Relaxed structures from a DFT study of atomic C adsorbed on Si-terminated Mo3Si(110) precovered with 3.0 CO per nm²

They can include metastable forms and reference structures, such as a clean host or a free molecule. Learned potentials proposed many of the starting structures, and made any amorphous part.

A slab (C5Mo48O4Si24), relaxed in rev-vdW-DF2 with the first 32 atoms held:
81
Lattice="11.9807 0 0 -3.9936 11.2955 0 0 0 22.5" pbc="T T F"
Si 5.99 0 6
Si 9.984 1.412 6
Si 1.997 2.824 6
Si 5.99 4.236 6
Si -1.997 5.648 6
Si 1.997 7.06 6
Si 5.99 8.472 6
Si -1.997 9.884 6
Mo 0.499 0.706 6.865
Mo 3.494 0.706 6.865
Mo -0.499 3.53 6.865
Mo 8.486 3.53 6.865
Mo 4.493 6.354 6.865
Mo 7.488 6.354 6.865
Mo 0.499 9.178 6.865
Mo 3.494 9.178 6.865
Mo 7.987 0.706 7.729
Mo 5.99 2.118 7.729
Mo 3.994 3.53 7.729
Mo 1.997 4.942 7.729
Mo 0 6.354 7.729
Mo -1.997 7.766 7.729
Mo 7.987 9.178 7.729
Mo 5.99 10.589 7.729
Mo 1.498 2.118 8.594
Mo 10.483 2.118 8.594
Mo 6.489 4.942 8.594
Mo 9.485 4.942 8.594
Mo 2.496 7.766 8.594
Mo 5.491 7.766 8.594
Mo -1.498 10.589 8.594
Mo 1.498 10.589 8.594
Si 0.009 -0.001 9.44
Si 3.994 1.414 9.429
Si 7.989 2.828 9.425
Si -0.007 4.237 9.431
Si 3.992 5.654 9.419
Si 7.99 7.056 9.427
Si -0.006 8.477 9.442
Si 3.992 9.872 9.443
Mo 9.457 0.597 10.318
Mo 6.521 0.809 10.317
Mo 5.41 3.457 10.311
Mo 2.563 3.591 10.31
Mo 1.418 6.3 10.31
Mo -1.458 6.444 10.32
Mo -2.541 9.104 10.323
Mo 6.582 9.235 10.314
Mo 7.975 4.927 11.14
Mo 5.996 6.356 11.144
Mo 2.001 0.712 11.153
Mo 0.017 2.133 11.159
Mo 9.967 3.508 11.155
Mo 3.979 7.753 11.16
Mo 2 9.189 11.151
Mo 0.008 10.603 11.158
Mo 7.55 2.208 12.069
Mo 3.573 5.075 12.132
Mo 4.425 10.511 12.085
Mo 0.415 4.811 12.151
Mo 8.383 7.606 12.224
Mo 4.385 2.002 12.288
Mo -0.393 7.886 12.289
Mo 7.596 10.72 12.265
Si 6.043 0.064 12.695
Si 9.929 1.348 12.686
Si 2.066 2.944 12.739
Si 5.942 4.159 12.676
Si -1.944 5.699 12.668
Si 1.931 6.945 12.73
Si 6.024 8.565 12.665
Si -2.031 9.813 12.675
C 1.996 4.943 13.399
C 4.495 2.101 14.308
C 8.34 7.599 14.252
C -0.408 7.74 14.305
C 7.495 10.729 14.289
O 8.303 7.579 15.406
O 7.457 10.747 15.443
O 4.534 2.131 15.462
O -0.406 7.68 15.458

A slab (C5Mo48O4Si24), relaxed in rev-vdW-DF2 with the first 32 atoms held:
81
Lattice="11.9807 0 0 -3.9936 11.2955 0 0 0 22.5" pbc="T T F"
Si 5.99 0 6
Si 9.984 1.412 6
Si 1.997 2.824 6
Si 5.99 4.236 6
Si -1.997 5.648 6
Si 1.997 7.06 6
Si 5.99 8.472 6
Si -1.997 9.884 6
Mo 0.499 0.706 6.865
Mo 3.494 0.706 6.865
Mo -0.499 3.53 6.865
Mo 8.486 3.53 6.865
Mo 4.493 6.354 6.865
Mo 7.488 6.354 6.865
Mo 0.499 9.178 6.865
Mo 3.494 9.178 6.865
Mo 7.987 0.706 7.729
Mo 5.99 2.118 7.729
Mo 3.994 3.53 7.729
Mo 1.997 4.942 7.729
Mo 0 6.354 7.729
Mo -1.997 7.766 7.729
Mo 7.987 9.178 7.729
Mo 5.99 10.589 7.729
Mo 1.498 2.118 8.594
Mo 10.483 2.118 8.594
Mo 6.489 4.942 8.594
Mo 9.485 4.942 8.594
Mo 2.496 7.766 8.594
Mo 5.491 7.766 8.594
Mo -1.498 10.589 8.594
Mo 1.498 10.589 8.594
Si 0.003 0.001 9.43
Si 3.999 1.409 9.426
Si 7.987 2.827 9.432
Si -0.006 4.229 9.441
Si 3.999 5.655 9.441
Si 7.987 7.057 9.432
Si -0.006 8.474 9.426
Si 3.992 9.883 9.431
Mo 9.409 0.65 10.309
Mo 6.538 0.79 10.318
Mo 5.47 3.426 10.313
Mo 2.583 3.598 10.317
Mo 1.411 6.286 10.317
Mo -1.476 6.457 10.313
Mo -2.544 9.093 10.319
Mo 6.566 9.233 10.309
Mo 9.992 3.54 11.149
Mo 5.982 6.344 11.149
Mo 0 10.589 11.143
Mo 2.013 0.717 11.151
Mo -0.005 2.107 11.159
Mo 7.987 4.941 11.155
Mo 4 7.777 11.159
Mo 1.98 9.167 11.151
Mo 0.44 4.856 12.086
Mo 3.554 5.027 12.086
Mo 4.4 1.974 12.248
Mo -0.406 7.909 12.248
Mo 4.415 10.461 12.153
Mo 7.566 10.717 12.153
Mo 7.605 2.242 12.268
Mo 8.369 7.641 12.268
Si 6.048 0.057 12.678
Si 9.925 1.303 12.722
Si 2.028 2.901 12.685
Si 5.924 4.16 12.675
Si -1.93 5.723 12.675
Si 1.966 6.983 12.685
Si 6.05 8.58 12.723
Si -2.054 9.826 12.678
C 5.991 10.59 13.408
C 4.339 2.057 14.274
C 7.585 2.144 14.289
C 8.39 7.739 14.29
C -0.343 7.826 14.275
O 4.296 2.078 15.428
O 7.584 2.114 15.444
O -0.301 7.804 15.429
O 8.393 7.77 15.444

A slab (C5Mo48O4Si24), relaxed in rev-vdW-DF2 with the first 32 atoms held:
81
Lattice="11.9807 0 0 -3.9936 11.2955 0 0 0 22.5" pbc="T T F"
Si 5.99 0 6
Si 9.984 1.412 6
Si 1.997 2.824 6
Si 5.99 4.236 6
Si -1.997 5.648 6
Si 1.997 7.06 6
Si 5.99 8.472 6
Si -1.997 9.884 6
Mo 0.499 0.706 6.865
Mo 3.494 0.706 6.865
Mo -0.499 3.53 6.865
Mo 8.486 3.53 6.865
Mo 4.493 6.354 6.865
Mo 7.488 6.354 6.865
Mo 0.499 9.178 6.865
Mo 3.494 9.178 6.865
Mo 7.987 0.706 7.729
Mo 5.99 2.118 7.729
Mo 3.994 3.53 7.729
Mo 1.997 4.942 7.729
Mo 0 6.354 7.729
Mo -1.997 7.766 7.729
Mo 7.987 9.178 7.729
Mo 5.99 10.589 7.729
Mo 1.498 2.118 8.594
Mo 10.483 2.118 8.594
Mo 6.489 4.942 8.594
Mo 9.485 4.942 8.594
Mo 2.496 7.766 8.594
Mo 5.491 7.766 8.594
Mo -1.498 10.589 8.594
Mo 1.498 10.589 8.594
Si 0.011 0.007 9.435
Si 4 1.41 9.439
Si 7.988 2.831 9.418
Si -0.003 4.239 9.429
Si 3.993 5.654 9.418
Si 7.989 7.063 9.433
Si -0.001 8.475 9.431
Si 3.994 9.879 9.444
Mo 9.426 0.614 10.311
Mo 6.541 0.782 10.325
Mo 5.414 3.456 10.313
Mo 2.566 3.589 10.309
Mo 1.42 6.299 10.312
Mo -1.452 6.44 10.319
Mo -2.518 9.078 10.315
Mo 6.547 9.253 10.324
Mo 9.969 3.518 11.146
Mo 7.981 4.947 11.142
Mo 5.997 6.36 11.15
Mo 2.005 0.707 11.151
Mo 0.017 2.137 11.151
Mo 3.975 7.751 11.166
Mo 2.003 9.182 11.151
Mo 0.005 10.59 11.16
Mo 7.563 2.241 12.033
Mo 7.578 10.703 12.044
Mo 0.416 4.809 12.146
Mo 3.573 5.071 12.137
Mo 4.404 2.001 12.302
Mo 8.387 7.636 12.259
Mo -0.385 7.886 12.275
Mo 4.41 10.484 12.3
Si 6.025 0.052 12.689
Si 9.939 1.336 12.665
Si 2.073 2.939 12.733
Si 5.946 4.164 12.676
Si -1.944 5.711 12.675
Si 1.933 6.941 12.733
Si 6.016 8.531 12.678
Si -2.058 9.812 12.677
C 1.994 4.941 13.399
C 4.517 2.126 14.32
C 8.352 7.743 14.284
C -0.401 7.777 14.295
C 4.484 10.617 14.322
O -0.403 7.739 15.45
O 8.329 7.778 15.439
O 4.558 2.173 15.473
O 4.511 10.669 15.476

A slab (C4Mo48O4Si24), relaxed in rev-vdW-DF2 with the first 32 atoms held:
80
Lattice="11.9807 0 0 -3.9936 11.2955 0 0 0 22.5" pbc="T T F"
Si 5.99 0 6
Si 9.984 1.412 6
Si 1.997 2.824 6
Si 5.99 4.236 6
Si -1.997 5.648 6
Si 1.997 7.06 6
Si 5.99 8.472 6
Si -1.997 9.884 6
Mo 0.499 0.706 6.865
Mo 3.494 0.706 6.865
Mo -0.499 3.53 6.865
Mo 8.486 3.53 6.865
Mo 4.493 6.354 6.865
Mo 7.488 6.354 6.865
Mo 0.499 9.178 6.865
Mo 3.494 9.178 6.865
Mo 7.987 0.706 7.729
Mo 5.99 2.118 7.729
Mo 3.994 3.53 7.729
Mo 1.997 4.942 7.729
Mo 0 6.354 7.729
Mo -1.997 7.766 7.729
Mo 7.987 9.178 7.729
Mo 5.99 10.589 7.729
Mo 1.498 2.118 8.594
Mo 10.483 2.118 8.594
Mo 6.489 4.942 8.594
Mo 9.485 4.942 8.594
Mo 2.496 7.766 8.594
Mo 5.491 7.766 8.594
Mo -1.498 10.589 8.594
Mo 1.498 10.589 8.594
Si 3.993 1.411 9.425
Si 7.997 2.827 9.428
Si -0.009 4.232 9.44
Si 3.994 5.658 9.428
Si 7.983 7.053 9.429
Si -0.005 8.478 9.438
Si 3.992 9.874 9.44
Si -3.986 11.292 9.438
Mo 9.458 0.599 10.315
Mo 6.528 0.804 10.317
Mo 5.428 3.441 10.304
Mo 2.576 3.599 10.317
Mo 1.406 6.293 10.316
Mo -1.48 6.458 10.312
Mo -2.546 9.107 10.322
Mo 6.581 9.229 10.312
Mo 7.975 4.924 11.146
Mo 5.977 6.337 11.146
Mo 2.008 0.716 11.153
Mo 0.01 2.118 11.154
Mo 9.985 3.522 11.156
Mo 3.986 7.764 11.155
Mo 1.993 9.187 11.154
Mo 0.005 10.603 11.153
Mo 7.557 2.197 12.069
Mo 0.444 4.854 12.081
Mo 3.546 5.034 12.07
Mo 4.428 10.509 12.081
Mo 8.375 7.61 12.215
Mo 4.405 1.994 12.27
Mo -0.414 7.899 12.264
Mo 7.585 10.716 12.263
Si 6.047 0.054 12.691
Si 9.932 1.351 12.683
Si 2.029 2.896 12.691
Si 5.929 4.149 12.666
Si -1.926 5.708 12.661
Si 1.957 6.991 12.684
Si 6.023 8.56 12.661
Si -2.041 9.822 12.671
C 8.334 7.567 14.241
C 4.459 2.067 14.296
C -0.39 7.807 14.287
C 7.495 10.719 14.286
O 8.299 7.527 15.395
O -0.372 7.777 15.442
O 7.465 10.735 15.441
O 4.473 2.084 15.451
